Simulation summary

DFT-r2SCAN gives the (10-10) surface of SrTe [P63/mmc] (8.0 Å film) an ionization energy of 5.38 eV.